Q: What does HSE06 give for a neutral vacant hydrogen site (Va_H) in BaMgBiH in P3m1 (32-atom cell, from the pure elements) (remark: doubtful: it includes the strain energy of another functional's geometry)?
A: The energy of formation is 1.00 eV.

Task: estimate the r²SCAN+SOC result for a neutral Mo vacancy (next to 5 Al and 9 Mo) in Mo4Al3 in I4/mmm (35-atom cell).
Answer: electronic DOS in a window of about ±0.4 eV centered on the Fermi energy 0.460 states/eV per atom

Task: estimate the HSE06 result for palladium incorporated on the gold sublattice (Pd_Au) (site 3 of 3) in NiAu₃ in I4/mmm (3.33% Pd) (remark: doubtful).
Answer: electronic DOS in a window of about ±0.4 eV centered on the Fermi energy 0.336 states/eV per atom

Task: estimate the r2SCAN result for SrS₃(100) in Aea2 (10.1 Å film).
Answer: E_surf 0.34 J/m²

Task: estimate the HISS result for HfNb₄N₅ in I4/m.
Answer: calculated VBM–CBM gap 0.00 eV

Task: estimate the HSE06 result for a neutral vacant indium site (Va_In) in ordered In₀.₅Al₀.₅Sb in P4̄m2 (32-atom cell).
Answer: calculated widest band gap in the vicinity of the Fermi level 0.849 eV and calculated energy of the lowest unoccupied state relative to the highest occupied state 0.000 eV

Q: What does r²SCAN+rVV10 give for Nb₂Au(100) in P4/nmm (10.1 Å film)?
A: The electronic DOS in a window of about ±0.2 eV centered on the Fermi energy is 0.884 states/eV per atom.

Q: What does PET-OMat-S (machine-learned potential) give for VWSn(110) in I4/mmm (6.7 Å film)?
A: The E_surf is 1.78 J/m².

Task: estimate the PBEsol result for indium incorporated on the mercury sublattice (In_Hg) (site 3 of 4) in Hg₄Zn₃Se₂Te₅ in Cm (1 in 12).
Answer: ΔE_sub -0.03 eV

Task: estimate the HSEsol result for SrIn₅(101̄0) in P6/mmm (13.4 Å film).
Answer: calculated VBM–CBM gap 0.00 eV

Q: What does rev-vdW-DF2 give for BaY₂O₂ in I4/mmm?
A: The electronic DOS in a window of about ±0.2 eV centered on the Fermi energy is 0.636 states/eV per atom.

Task: estimate the PBEsol result for the (110) surface of CrRh in P4/mmm (9.2 Å film) (remark: doubtful).
Answer: net magnetization 0.28 μB per atom

Task: estimate the HSE06 result for FeCu₈(001) in I4/mmm (5.3 Å film) (remark: not the ground state; doubtful: it includes the strain energy of another functional's geometry).
Answer: E_surf 1.39 J/m²

Task: estimate the PBEsol result for the (100) surface of Zr5TiC6 in C2/m (6.9 Å film).
Answer: electronic DOS in a window of about ±0.2 eV centered on the Fermi energy 0.182 states/eV per atom

Q: What does PBEsol give for RbO₈(100) in C2/m (10.5 Å film)?
A: The E_surf is 0.04 J/m².

Task: estimate the PBEsol result for Cu₂HgO₄ in I4₁/a.
Answer: calculated widest band gap in the vicinity of the Fermi level 0.223 eV and calculated energy of the lowest unoccupied state relative to the highest occupied state 0.223 eV

Task: estimate the vdW-DF-cx result for Ag₄SnSb in P4/mmm (remark: doubtful: it includes the strain energy of another functional's geometry).
Answer: formation enthalpy 0.05 eV/atom

Q: What does PBEsol+DMFT give for Cd₂HfTiO₆ in R3?
A: The calculated VBM–CBM gap is 4.50 eV.

Q: What does AM05 give for cobalt incorporated on the ruthenium sublattice (Co_Ru) in Ru₂NiB₂ in P4/mbm (1 in 16)?
A: The electronic DOS in a window of about ±0.4 eV centered on the Fermi energy is 0.673 states/eV per atom.

Task: estimate the HSE06 result for 9R-BaSiO₃.
Answer: formation enthalpy -2.88 eV/atom
Experiment gives BaSiO3 (P212121) a formation enthalpy of -1623.6 kJ/mol, or -3.3655 eV/atom (298 K).

Task: estimate the rev-vdW-DF2 result for a (110) slab of LaYRuCu (about 7 Å thick).
Answer: work function φ 3.41 eV

Task: estimate the r²SCAN+SOC result for Ta₂NbWC₃(112̄0) in R3m (4.6 Å film).
Answer: electronic DOS in a window of about ±0.2 eV centered on the Fermi energy 0.403 states/eV per atom

Task: estimate the evGW0@r²SCAN result for boron incorporated on the nitrogen sublattice (B_N) in CN in Pnnm (1 in 16).
Answer: calculated widest band gap in the vicinity of the Fermi level 2.823 eV and calculated energy of the lowest unoccupied state relative to the highest occupied state 2.823 eV

Q: What does r2SCAN give for Fe₂Pd₈Ag(100) in C2/m (13.2 Å film)?
A: The E_surf is 1.90 J/m².